r2SCAN ΔSCF run on zinc-blende Si0.5Ge0.5 (space group F-43m), N atom occupying a Si lattice site, an ordered alloy, charge +1, atom: N with 4 Ge at 2.12 to 2.13 Å, part of the defect (remark: such values missed their lab check; the reference defect: metastable, as the same atoms form a lower defect; one k-point can split like atoms by about 0.3 eV; less sure, as charge may have moved towards the hole) finished: N 1s BE shift referenced to the nitrogen-on-silicon defect with charge -1 = 1.88 eV, N 1s XPS shift due to final-state effects (referenced to nitrogen substituting for silicon in the -1 charge state) = -0.34 eV
r2SCAN+rVV10 run on an O vacancy near the interface of amorphous SiO2 on amorphous InGaZnO4 (model 2), 2.3 Å into the amorphous InGaZnO4 from interface 1, total charge 0, reaction: the O vacancy + H2 → 2 H on its cations (remark: one path at one site in one model; not checked against measurements) finished: energy barrier from the initial state to the transition state = 0.86 eV, energy of the transition state relative to the final state = 1.61 eV, reaction energy = -0.75 eV
r2SCAN run on a Si dangling bond (backed by two N and one O) near the interface of Si2N2O on Si(001), 3.4 Å into the amorphous Si2N2O from interface 2, total charge +1, reaction: Si-H + H on an anion → bare Si + H2 (remark: one path at one site in one model; the bonds that change differ from those named; not checked against measurements) finished: transition-state energy E_TS referenced to an isolated neutral DB, H2(g) and a hole at the silicon valence band edge = 0.10 eV, relative energy of the final state (zero = isolated neutral dangling bond + H2 gas + hole at E_V of Si) = -0.63 eV
RPBE ΔSCF on r2SCAN+rVV10 geometries run on bare Ru(0001), surface Ru atom (bonded to 9 Ru, and to C and Ru of the adsorbate; 0.1 Å below the adsorbate-free surface's top heavy atom) beside reacted tricarbonyl(2,3-dimethylbutadiene)ruthenium (split into C8H10O2Ru (on Ru) and CO (on Ru)), coverage 0.99 per nm² (remark: its lab check passed, but had no case like this; other products may be lower) finished: Ru 3d5/2 core-level binding energy relative to E_F (calibrated against one experimental peak) = 279.72 eV, binding energy offset of the ruthenium 3d5/2 photoemission peak from the substrate's own peak = -0.28 eV
RPBE + a Boltzmann size-effect model run on Ni3Sb (space group Pmmn), averaged over orientations, single crystal with fully diffuse surfaces, with the a axis shorter than b (remark: not checked against measurements; its bulk resistivity comes from a calculation that missed its lab check) finished: electrical resistivity at T = 295 K for a square cross-section interconnect line with 5 nm width = 34.5 uOhm cm, electrical resistivity at T = 295 K for a square cross-section interconnect line with 10 nm width = 24.5 uOhm cm, electrical resistivity at T = 295 K for a square cross-section interconnect line with 20 nm width = 19.6 uOhm cm, electrical resistivity at T = 295 K for a square cross-section interconnect line with 50 nm width = 16.8 uOhm cm
r2SCAN + a Boltzmann size-effect model run on TiB (space group Pnma), averaged over orientations, single crystal with fully diffuse surfaces (remark: not checked against measurements; its bulk resistivity comes from a calculation that missed its lab check) finished: electrical resistivity as a 5 nm thin film at 295 K = 32.5 uOhm cm, electrical resistivity as a 10 nm thin film at 295 K = 25.7 uOhm cm, electrical resistivity as a 20 nm thin film at 295 K = 22.3 uOhm cm, electrical resistivity as a 50 nm thin film at 295 K = 20.3 uOhm cm
HSE06-D3//r2SCAN+rVV10 run on acetic acid adsorbed on Si(100)-(2×1), with one OH and one H on each dimer, and every OH on the same side of the row, coverage 0.85 per nm², intact (remark: not checked against measurements; at best metastable, as a reacted form is lower in r2SCAN+rVV10) finished: adsorbate binding energy E_b (more negative = stronger binding) = -0.78 eV
rev-vdW-DF2 run on Ta(CH3)2* + H* → Ta(CH3)* + CH4* on Al-terminated Al3Ta(110) (remark: this method missed its lab check; a lower minimum lies just before the saddle) finished: ΔE‡ from the separately adsorbed reactants = 0.73 eV
scalar-relativistic r2SCAN run on an isolated pair of neutral O and Pd atoms, lowest electronic state found, classical scattering by the repulsive part of the potential, O striking Pd at rest, by laboratory energy (remark: not checked against measurements) finished: nuclear stopping cross section at 115 eV = 68.4 eV Å², nuclear stopping cross section at 345 eV = 125 eV Å², nuclear stopping cross section at 1150 eV = 216 eV Å², nuclear stopping cross section at 3451 eV = 297 eV Å²
HSE06 (relaxed in HSE06) run on an interstitial O2 molecule in amorphous In-Ga-Zn oxide (In:Ga:Zn = 2:1:1), at a site beside a void where it rests at charge 0 as a triplet O2 molecule, with O bonded to no metal, and O bonded to Zn at 2.38 Å, In at 2.63 Å (remark: a learned potential made the glass; not checked against measurements, and a related check on crystals missed; one site in one model) finished: (2-/0) CTL below the CBM = 0.73 eV, (-/0) CTL below the CBM = 0.61 eV, (2-/-) CTL below the CBM = 0.85 eV
harmonic transition-state theory on r2SCAN+rVV10//rev-vdW-DF2 run on dissociation of adsorbed cyclo[CH(O)CHCHCHCHCH] into cyclo[CCHCH(O)CHCHCH]* and H* on Rh(211) (remark: the same calculation in rev-vdW-DF2 missed its lab check on barriers; the slab's lower magnetic state isn't used) finished: log10 of the forward rate constant in s⁻¹ at 200 °C = 5.0, log10 of the forward rate constant in s⁻¹ at 300 °C = 6.5, log10 of the forward rate constant in s⁻¹ at 400 °C = 7.5, log10 of the backward rate constant in site⁻¹ s⁻¹ at 300 °C and unit coverages = 6.2
transition-state theory on r2SCAN+rVV10 run on TiN (100), bare, reaction Mo(C6H6)2 → C12H11Mo* + H* (by C-H scission, on the surface's metal atoms) at a full inhibitor layer of aniline (bound by aniline → C6H6N* + ½ H2; 4.5 per nm²), less one molecule per cell,, 1.78 nm² cell, gas at 10 Pa (remark: not checked against measurements; a structure isn't fully relaxed; assumes that the H is carried off; other bonds change too; with estimated vibrations) finished: log10 of the site-normalised net rate (s⁻¹) at 150 °C, parallel reactions not considered = -2.9, log10 of the site-normalised net rate (s⁻¹) at 250 °C, parallel reactions not considered = -2.4, log10 of the site-normalised net rate (s⁻¹) at 350 °C, parallel reactions not considered = -1.9
r2SCAN run on BN (space group F-43m), Cu atom occupying a B lattice site, in its lowest form at each charge (remark: not checked against measurements) finished: (2-/-) CTL above the VBM = 3.14 eV, rate of change with pressure of E_T − E_V for the (-1/-2) level = 5 meV/GPa, pressure derivative of the (-1/-2) level depth below the conduction-band minimum = -2 meV/GPa
PBEsol run on hydroxylated α-Al2O3(0001) with a bridging OH density of 15.3 nm⁻², band of the bend of OH bonded to two Al and Mo (2 modes per cell) at the reacting site after the step O-H* + O-MoF5* → (O)2MoF4* + HF (earlier: MoF6 binds at O-H and loses F as HF), 1.4 nm² cell (remark: not checked against measurements; the product may have lower forms; less sure, as it couples to atoms that were held; rough, from few k-points) finished: IR band intensity per simulation cell (sum over both field directions parallel to the surface) = 480 km/mol
HSE06 on r2SCAN geometries run on In-Zn-O in the amorphous phase (In:Zn at. ratio 1:1), O atom (bonded to 3 In; to 4 In without the defect; 2.46 Å from the defect) at an O vacancy holding two H (charge +2; as one H on metal and a hydroxyl; the missing O was bonded to 4 In; nearest metals In at 2.0 Å, In at 2.1 Å, In at 2.4 Å, In at 2.6 Å and In at 3.5 Å) (remark: such values missed their lab check; a learned potential made the glass) finished: C_Q (e²qQ/h) of ¹⁷O = 4.74 MHz
r2SCAN run on amorphous phase of In-Ga-Zn-O with 3:1:2 cation stoichiometry, In atom (with a share of the trapped electrons; neighbours O at 2.05, 2.08, 2.27, 2.33 and 2.59 Å; nearest metal In at 2.82 Å; 3.59 Å from the defect) at interstitial H (charge -1; as a hydroxyl; nearest metals Zn at 2.2 Å, In at 2.5 Å, In at 2.7 Å, Ga at 3.3 Å and Ga at 3.3 Å) (remark: a learned potential made the glass; the structure isn't a minimum in HSE06; it may ionize in a larger cell; metals trap two of the electrons, and in HSE06 such forms are almost never as stable as charge +1; includes a lasting rearrangement of the glass) finished: number of s electrons gained within the atom's sphere on introducing the defect = 0.07
RPBE//rev-vdW-DF2 run on reaction 2 Ir(CH2CHCH2)(CO)3(g) + 9 AlH(CH3)2(g) → Ir2Al9(s) + 12 C2H2(g) + 6 CO(g) + 49/2 H2(g) (remark: this method missed its lab check, putting depositions too far uphill) finished: E_elec(products) − E_elec(reactants) = 28.93 eV, thermodynamic driving force as ΔG of reaction at 200 °C, each gas at 1 bar = 7.67 eV, thermodynamic driving force as ΔG of reaction at 300 °C, each gas at 1 bar = 4.10 eV, thermodynamic driving force as ΔG of reaction at 400 °C, each gas at 1 bar = 0.50 eV
LAK on r2SCAN geometries run on amorphous phase of In-Ga-Zn-O with 5:1:6 cation stoichiometry, In atom (bonded to 5 O; 3.76 Å from the defect) at an O vacancy holding one H (charge -1; as H on metal; the missing O was bonded to 2 In and 2 Zn; nearest metals Zn at 2.0 Å, Zn at 2.1 Å, In at 2.1 Å, In at 2.3 Å and In at 3.7 Å) (remark: such values missed their lab check, which had only other elements; a learned potential made the glass; metals trap two of the electrons, and in HSE06 such forms are almost never as stable as charge +1; includes a lasting rearrangement of the glass) finished: indium-115 quadrupolar coupling C_Q = -232 MHz
RPBE//r2SCAN+rVV10 run on F-adsorbed Mo(110) (θ = 10.7 F/nm², initially adsorbate-free surface), removal of one surface atom as Mo(g), 0.84 nm² cell (remark: not checked against measurements; an upper bound) finished: energy of removal at the most favourable site found, using surface ligands where any are needed = 5.99 eV
r2SCAN+rVV10 run on amorphous SiO2 with 4.1 OH per nm², MoCl5 adsorbed on a full inhibitor layer of butyl(dimethylamino)dimethylsilane (bound by SiMe2(nBu)(NMe2) + H* → SiC6H15* + C2H7N; 2.1 per nm²), less one molecule per cell,, 1.45 nm² cell (remark: not checked against measurements; one patch of a glass that a learned potential made; the slab has a lower form) finished: E_ads of the molecule (negative = bound) = -0.68 eV
r2SCAN run on Cu substituting for Al at the coincidence interface of Al-terminated θ-CuAl2(001) with O-terminated α-quartz SiO2(0001), one antisite atom per 1.08 nm², matched at 3:5 surface cells, rotated by 15°, SiO2 strained by 3.5% and -0.4% (remark: this method missed its lab check; an idealized interface, with no sites tried inside the SiO2; the partner has distorted; a lower structure may exist; the conductor would break within itself first; the fracture surfaces are metastable; the bare oxygen-rich face may have a lower form) finished: change in work of separation per antisite atom from the Rice–Wang model, antisite on the CuAl2 fracture surface, negative for embrittlement = 0.21 eV, change in work of separation normalized by interface area, antisite atom on the CuAl2 fracture surface = 0.03 J/m^2
B3LYP-D4/C-PCM with no outer waters run on [SnF4(H2O)2]⁰(aq), octahedral, singlet finished: highest ν_harm = 3770 cm-1
RPBE run on the Σ3 (111)[1-10] symmetric tilt grain boundary in bcc W, pulled along its normal at 0 K with the lateral lattice held, 30-site bicrystal 4.5 Å across at its narrowest with boundaries 14 Å apart, 450 eV cutoff, strain counted from the clean bicrystal's length, tension positive finished: σ_n at ε = 0% = -0.2 GPa, σ_n at ε = 3% = 10.2 GPa, σ_n at ε = 6% = 19.1 GPa, σ_n at ε = 9% = 26.4 GPa, σ_n at ε = 12% = 31.7 GPa, σ_n at ε = 15% = 35.6 GPa
ωB97X-D3(BJ) run on transition state of the gas-phase oxygen transfer MoOF4 + CO → MoF4 + CO2, singlet path (remark: spin-contaminated) finished: absolute value of the imaginary frequency = 772 cm-1, length of the additional Mo-C bond between the two reactants = 2.99 Å, Mayer bond order (MBO) of the additional Mo–C bond linking the reactants = 0.15, Hirshfeld charge of the first reactant fragment = -0.10 e, magnitude of the net spin population on the first reactant's atoms = 0.50
r2SCAN+rVV10 run on polar orthorhombic (Pca21) Hf0.5Zr0.5O2 with Ti on 3.12% of the cation sites, stress-free, one quasi-random Zr16Hf15TiO64 cell, uniform polarization reversal through the tetragonal structure (remark: not checked against measurements) finished: transition-state energy for polarization switching, relative to the initial polar state = 56.2 meV per formula unit, ΔE(reversed − initial), same dopant site occupancy = -0.1 meV per formula unit, c-axis spontaneous polarization, half the polarization change on switching = 53.7 μC cm⁻²
PBEsol run on AlN (wurtzite), Sc content 25% of cation sites, (0001) film at -1% biaxial strain, one quasi-random Al36Sc12N48 cell, uniform polarization reversal through the layered hexagonal structure finished: c-axis spontaneous polarization, half the polarization change on switching = 121.9 μC cm⁻²
r2SCAN + Landauer transport run on the (21-34) twin boundary in hcp Re (remark: this method missed its lab check; may not be converged) finished: resistance-area product = 1.11 fΩ m², average electron reflection coefficient = 58.6 %, Landauer conductance divided by cross-sectional area = 0.5275 ×10¹⁵ S/m²
optB88-vdW//rev-vdW-DF2 run on reaction TiBr4(g) + 7/2 [AlCl3]2(g) + 13/2 H2(g) → Al3Ti(s) + 4 AlBrCl2(g) + 13 HCl(g) (remark: this method missed its lab check, putting depositions too far uphill) finished: E_elec(products) − E_elec(reactants) = 17.97 eV, thermodynamic driving force as ΔG of reaction at 200 °C, each gas at 1 bar = 13.31 eV, thermodynamic driving force as ΔG of reaction at 300 °C, each gas at 1 bar = 12.37 eV, thermodynamic driving force as ΔG of reaction at 400 °C, each gas at 1 bar = 11.45 eV
LDA run on perovskite (SrTiO3)_8 containing 5 substitutional Ca at Sr positions, one quasi-random cell, stress-free (remark: not checked against measurements; the perovskite cell's tilts and polarity may come from its cation order) finished: total energy minus the combined energy of 0.375 SrTiO3 and 0.625 CaTiO3, each in the perovskite structure = 67.0 meV per formula unit
harmonic transition-state theory on r2SCAN+rVV10//rev-vdW-DF2 run on reaction Ta(CH3OH)N* → TaN* + CH3OH* on N-terminated ε-TaN(10-11) (remark: the same calculation in rev-vdW-DF2 missed its lab check on barriers; the barrier may be far too high, as the path may not begin at the reactant's lowest pose) finished: log10 of the forward rate constant in s⁻¹ at 200 °C = -0.4, log10 of the forward rate constant in s⁻¹ at 300 °C = 1.9, log10 of the forward rate constant in s⁻¹ at 400 °C = 3.5, log10 of the backward rate constant in site⁻¹ s⁻¹ at 300 °C and unit coverages = 1.4
ωB97M-V/SMD//B3LYP-D4 run on Ge–H bond-breaking reaction between the NH2O⁻ anion and the Ge model cluster GeH(GeH3)2-H with water as solvent, 3 further explicit waters, etchant at 1 mol/L, direct path with no adduct (remark: this method missed its lab check; the change with temperature is unreliable; ωB97M-V's barriers for Ge and SiGe are far above those from measured etch rates) finished: ΔG‡(80 °C, largest rise from reactants or any earlier minimum) = 135.5 kJ mol⁻¹, log10(k_Eyring/s⁻¹) per bond at 80 °C with 1 mol/L etchant = -7.2
r2SCAN-D4/SMD//B3LYP-D4 with no outer waters and a literature proton hydration energy run on acid dissociation [GaF3(H2O)3] ⇌ [GaF3(OH)(H2O)2]⁻ + H⁺ in water (remark: the same calculation in ωB97M-V/SMD missed its lab check; the method's mean absolute error on like measurements is 4.0 log units) finished: acid dissociation exponent at 25 °C = 7.8